Calculated properties

Ga1 N1 O2 Zn2 (No. 36) by SevenNet-0 (machine-learned potential) -> lowest optical-branch frequency at the BZ center (negative for an imaginary mode) 102.6 cm^-1
Ga6 In2 S1 Se7 (No. 8) by PET-OMat-S+D3(BJ) (machine-learned potential) -> lowest optical-branch frequency at the BZ center (negative for an imaginary mode) 41.19 cm^-1
BaSrPt2Ga2 (P-3m1) by PBEsol -> lowest optical-branch frequency at the BZ center (negative for an imaginary mode) 50.20 cm^-1
Co2 Sc3 Zn1 (No. 123) by PBEsol -> lowest optical-branch frequency at the BZ center (negative for an imaginary mode) 92.99 cm^-1